First-principles data

Q: What does DD-r2SCANH with spin-orbit coupling give for CsLaMgTe3 (space group Cmcm)?
A: The excess of the least direct gap over the band gap by DD-r2SCANH is 0.12 eV.

Q: What does the study of adsorption in HSE06 (starting from r2SCAN's structures) give for a (001)-oriented surface of tetragonal CuRe2Ti3 (space group P4/mmm)?
A: The adsorption energy of OH by HSE06 is -1.62 eV, the adsorption energy of Cl by HSE06 is -2.26 eV and the adsorption energy of Cl less that of OH by HSE06 is -0.646 eV.

Task: estimate the r2SCAN+rVV10 result for a (11-20)-oriented surface of rhombohedral Al4ZnAs4Se (space group R3m).
Answer: semilocal electron affinity 3.75 eV and semilocal ionisation energy 5.53 eV

Task: estimate the r2SCAN result for a (311)-oriented surface of cubic PtNi4U (space group F-43m).
Answer: surface energy 2.21 J/m2

Q: What does r2SCAN+rVV10 give for the (110) surface of TiTa2C (space group Cmmm)?
A: The surface energy is 3.00 J/m2.

Q: What does r2SCAN+rVV10 give for ZnAlSbTe (space group R3m)?
A: The shear modulus is 29 GPa and the Young's modulus is 73 GPa.

Task: estimate the HSE06 result for monoclinic GaIn2Cu3Se6 (space group C2).
Answer: magnetic moment 0.00 μB/atom

Task: estimate the r2SCAN result for interstitial Cu in monoclinic ZrO2 (space group P21/c).
Answer: change of the cell's net moment with one Cu atom added 0.00 μB

Q: What does G₀W₀@r2SCAN give for monoclinic Cd2HgTe3 (space group Cc)?
A: The computed band gap by G0W0 is 1.04 eV.

Q: What does r2SCAN give for trigonal Hf2CH2 (space group P-3m1)?
A: The formation energy is -0.89 eV/atom.

Task: estimate the r2SCAN result for hcp Tm (space group P63/mmc) (no spin).
Answer: formation energy 0.00 eV/atom

Task: estimate the r2SCAN+U result for monoclinic FeZnGe2O6 (space group C2/c).
Answer: density 5.32 g/cm³ and energy above competing phases 26 meV/atom

Experiment gives Sc2Si2O7 (C2/m) a density of 3.3 g/cm³ (thortveitite).
Q: What does r2SCAN+rVV10 give for thortveitite (scandium disilicate)?
A: The density is 3.41 g/cm³, the energy above competing phases is -34 meV/atom and the cohesive energy is 6.92 eV/atom.

Task: estimate the r2SCAN result for GdAuIn (space group P-62m).
Answer: shear modulus 36 GPa and Young's modulus 96 GPa

Task: estimate the r2SCAN result for interstitial B in Zr3O (space group R32).
Answer: binding energy of one added B atom 0.69 eV, volume that one added B atom takes up 7.0 Å³ and change of the cell's net moment with one B atom added 0.00 μB

Task: estimate the r2SCAN result for monoclinic Ag7CuP8O28 (space group C2).
Answer: formation energy -1.59 eV/atom

Q: What does r2SCAN give for a (0001)-oriented surface of trigonal Cd2CaAs2 (space group P-3m1)?
A: The surface energy is 0.51 J/m2.

Task: estimate the r2SCAN result for orthorhombic MoTaB2 (space group Amm2).
Answer: magnetic moment 0.00 μB/atom

Q: What does the study of adsorption in HSE06+D4 (starting from r2SCAN+rVV10's structures) give for a (110)-oriented surface of chalcopyrite zinc germanium arsenide?
A: The adsorption energy of O by HSE06+D4 is 1.01 eV, the adsorption energy of S by HSE06+D4 is -0.18 eV and the adsorption energy of O less that of S by HSE06+D4 is 1.189 eV.

Task: estimate the r2SCAN+rVV10 result for hexagonal PdLa2Sb2 (space group P63mc).
Answer: formation energy -1.36 eV/atom

Q: What does r2SCAN+rVV10 give for a (111)-oriented surface of orthorhombic Bi3GeSe6 (space group Cmc21)?
A: The surface energy is 0.34 J/m2.

Q: What does r2SCAN+U give for a neutral oxygen vacancy in cobalt aluminum oxide spinel (at the O-rich extreme)?
A: The formation energy is 6.69 eV.

Task: estimate the r2SCAN result for an interstitial gallium atom in orthorhombic Ni4B3 (space group Pnma).
Answer: change of the cell's net moment with one Ga atom added 0.00 μB

Q: What does r2SCAN give for Sc2PdGe (space group Fm-3m)?
A: The formation energy is -0.85 eV/atom.

Q: What does r2SCAN give for a (101)-oriented surface of tetragonal SnCd8Be7Si16As32 (space group I-4)?
A: The surface energy is 0.62 J/m2.

Q: What does r2SCAN give for orthorhombic Cu2GeSeS2 (space group Cmc21)?
A: The formation energy is -0.37 eV/atom.

Task: estimate the r2SCAN result for a (02-21)-oriented surface of rhombohedral ordered Sn0.9375Si0.0625S2 (space group R-3m).
Answer: ionization potential 5.66 eV

Task: estimate the the study of doping limits (r2SCAN+rVV10, against HSE06's band edges) result for rhombohedral AuSiP (space group R3m).
Answer: p-type doping limit above the valence-band top 0.44 eV and higher doping limit 0.44 eV

Q: What does r2SCAN+U give for trigonal Ti2Ga2Mg2O9 (space group P-3c1) (spin-unpolarized)?
A: The computed least direct gap is 3.59 eV.

Q: What does r2SCAN give for a (221)-oriented surface of cubic ReCrTa2 (space group Fm-3m) (spin-unpolarized)?
A: The work function is 4.13 eV.

Q: What does r2SCAN give for Tb2Pt9Ge3 (space group C2/c)?
A: The density is 16.19 g/cm³, the energy above competing phases is 12 meV/atom and the states at Fermi level is 0.35 per eV per atom.

Task: estimate the r2SCAN+rVV10 result for orthorhombic PaSr2O4 (space group Pbam).
Answer: density 6.82 g/cm³, energy above competing phases -8 meV/atom and cohesive energy 6.60 eV/atom